Simulation summary

## α-cristobalite SiO₂(101) with 4.9 NH₂ per 100 Å², etch step (*O)2SiF2 + HF(g) → (*O)SiF3 + *OH (HF breaking the Si-O back bond; once the site has reacted with 1 HF), 1.63 nm² cell
HSE06-D3(BJ)//r²SCAN+rVV10 results
remark: the surface is metastable, as it has a lower form
theoretical band gap of the thin slab before the reaction step, including surface states: 6.10 eV
energy of the highest occupied state of the initial slab, referenced to vacuum: -6.87 eV
slab LUMO energy vs. vacuum before the reaction step: -0.76 eV
theoretical energy gap E_g of the thin slab with its surface states after reaction, before product desorption: 6.22 eV